Computed values

Calculations on a (100) film of SrIr2Si2 (about 8 Å thick (on the ordered crystal's own axes)) with DFT-HSE06 yield an electronic density of states near the Fermi level (within about 0.2 eV) of 0.433 states/eV per atom. Calculations on BaCu2P2(100) in P4/nmm (d_slab = 6.3 Å) with DFT-PBEsol yield an electronic density of states near the Fermi level (within about 0.2 eV) of 0.509 states/eV per atom. With r2SCAN+SOC, we obtain for Ti2MoSb in P4/mmm an electronic density of states near the Fermi level (within about 0.2 eV) of 0.751 states/eV per atom and a mean Fermi velocity ⟨vF⟩ of 3.280 10⁵ m/s. With vdW-DF2, we obtain for YNi2CuGa4 in R-3m an electronic density of states near the Fermi level (within about 0.2 eV) of 0.443 states/eV per atom. With DFT-HSE06, we obtain for alpha″-Fe8N(101) (d_slab = 16.5 Å) an electronic density of states near the Fermi level (within about 0.2 eV) of 0.349 states/eV per atom, a spin polarization P close to the Fermi level of -35.63 % and a largest atomic spin magnetic moment of 3.183 μB. With BLYP, we obtain for CsCl-type RhZn(110) (d_slab = 14.7 Å) (remark: doubtful: the k-mesh, or the interpolation on it, may be too coarse) an electronic density of states near the Fermi level (within about 0.2 eV) of 0.742 states/eV per atom. With DFT-r2SCAN, we obtain for Zr2TiGa2 in P4/mbm an electronic density of states near the Fermi level (within about 0.2 eV) of 0.454 states/eV per atom, a spin polarization P close to the Fermi level of 20.09 % and a largest atomic spin magnetic moment of 1.236 μB. Calculations on LaIrGe(11-20) in P63/mmc (d_slab = 8.5 Å) with DFT-PBEsol yield an electronic density of states near the Fermi level (within about 0.2 eV) of 0.672 states/eV per atom. With AM05, we obtain for a (100) thin film of Y2RhSi2 (thickness: approx. 13 Å, indexing: ordered cell, substitution: La for outermost Y) an electronic density of states near the Fermi level (within about 0.2 eV) of 0.650 states/eV per atom. With HSEsol, we obtain for La2AuZnSi2(11-20) in P-6m2 (d_slab = 6.4 Å) an electronic density of states near the Fermi level (within about 0.2 eV) of 0.407 states/eV per atom. Calculations on NbGa in I41/amd with BLYP yield an electronic density of states near the Fermi level (within about 0.2 eV) of 0.294 states/eV per atom. With DFT-PBEsol, we obtain for Ti3Ru4Al(100) in I4/mmm (d_slab = 8.6 Å) an electronic density of states near the Fermi level (within about 0.2 eV) of 0.682 states/eV per atom. With DFT-r2SCAN, we obtain for La5Cu4Zn(110) in P4/mmm (d_slab = 7.6 Å) an electronic density of states near the Fermi level (within about 0.2 eV) of 0.965 states/eV per atom. With vdW-DF3-opt2, we obtain for Zr3GaN in Cmcm an electronic density of states near the Fermi level (within about 0.2 eV) of 0.625 states/eV per atom. Calculations on the (010) surface of LaY2RhPd2Sn3 in Amm2 (6.5 Å film) with AM05 yield an electronic density of states near the Fermi level (within about 0.2 eV) of 0.646 states/eV per atom. With vdW-DF3-opt2, we obtain for a (100) thin film of HfZrMo (ca. 8 Å thick, outermost zirconium exchanged for titanium) an electronic density of states near the Fermi level (within about 0.2 eV) of 1.419 states/eV per atom.